Computed values

Q: What does AMSET without the carriers' screening of phonons (r2SCAN's bands fitted to HSE06's, with spin-orbit coupling) give for ordered GaSb0.5P0.5 [I-42d, no. 122] (temperature: 900, bands: hse06, carriers: electrons, doping: 19)?
A: The inverse electron lifetime due to polar phonons in the impurity-free crystal at 900 K is 28.0 per ps and the AMSET-predicted Seebeck coefficient α at 900 K for 10¹⁹ cm⁻³ electron doping is -455 uV/K.

Task: estimate the AMSET without the carriers' screening of phonons (r2SCAN's bands fitted to HSE06's, with spin-orbit coupling) result for Sb2Zn [P4_12_12, no. 92] (temperature: 900, bands: hse06, carriers: electrons, doping: 19).
Answer: inverse electron lifetime due to polar phonons in the impurity-free crystal at 900 K 20.6 per ps and AMSET-predicted Seebeck coefficient α at 900 K for 10¹⁹ cm⁻³ electron doping -517 uV/K

Q: What does AMSET without the carriers' screening of phonons (r2SCAN's bands fitted to HSE06's, with spin-orbit coupling) give for ordered ZnSb1.5As0.5 [P4_1, no. 76] (temperature: 900, bands: hse06, carriers: electrons, doping: 19)?
A: The inverse electron lifetime due to polar phonons in the impurity-free crystal at 900 K is 12.5 per ps and the AMSET-predicted Seebeck coefficient α at 900 K for 10¹⁹ cm⁻³ electron doping is -199 uV/K.